Simulation summary

* Mo1 Nb1 Ta1 (I4mm, tetragonal), cell parameters taken from NbWMo: PBEsol ρ$_{ab}$ (phonon-limited, 300 K) 7.353 μΩ-cm, c-axis ρ$_e$-ph at 300 K 10.31 μΩ-cm, e-ph coupling constant 0.478, electron mean free path at 300 K 8.449 nm